Calculated properties

| compound | case | theory | remark | calculated E_gap (counting any defect levels) [eV] |
|---|---|---|---|---|
| Mg and Ti co-doped wurtzite AlN (16.7% and 16.7% of cation sites, respectively) | (0001) film, in-plane biaxial strain -1%, a single quasi-random Al32Mg8Ti8N48 configuration | DFT-LDA | the same calculation in HSE06 missed its lab check | 1.5 |